Q: What does r2SCAN-D4//ωB97X-D3(BJ) give for the gas-phase reaction between Al(C₂H₅)₃ and CH₃ yielding Al(C₂H₄)(C₂H₅)₂ and CH₄ by abstraction?
A: The H(products) − H(reactants) at 298 K is -80.1 kJ/mol.

Q: What does r2SCAN give for the hafnium vacancy on the Hf/Si-terminated (101) face of Hf₂Si in the CuAl₂ structure (ideal cut, lowest-energy termination) (remark: not checked against measurements; may include the magnetism of the slab's underside; uses lower magnetic states in which it wasn't relaxed; this ideal face wouldn't be stable in equilibrium; the path runs obliquely to this direction)?
A: The Vineyard frequency prefactor, hop along [-1-11] is 35 THz and the magnitude of the imaginary mode frequency at the saddle point for the hop along [-1-11] is 1.4 THz.